RPBE//r2SCAN+rVV10 run on otherwise clean Si(001) surface in its 2×1 reconstruction under −3.0% in-plane strain, reaction Cl* + H* → HCl(g) (recombinative desorption) at the two atoms of one dimer (Si-Cl and Si-H), 2.22 nm² cell (remark: r2SCAN+rVV10 missed its lab check on barriers; no saddle was found) finished: activation energy = 2.22 eV
rev-vdW-DF2//r2SCAN+rVV10 run on OH-terminated α-cristobalite SiO2(101) (4.9 single silanols/nm²), etch step (*O)3Si(OH) + HI(g) → (*O)3SiI + H2O(g) (HI replacing OH), 1.63 nm² cell (remark: r2SCAN+rVV10 missed its lab check on barriers) finished: activation energy from the adsorbed state = 0.96 eV, transition-state energy relative to the separated reactants = 0.69 eV, E_TS − E_products(ads) = 0.76 eV